Simulation summary

[DFT-r2SCAN] wurtzite BeO with Zn on 4.17% of the cation sites, stress-free, one quasi-random Be46Zn2O48 cell, uniform polarization reversal through the layered hexagonal structure: switched charge density along c divided by two (Ps) = 121.9 μC cm⁻²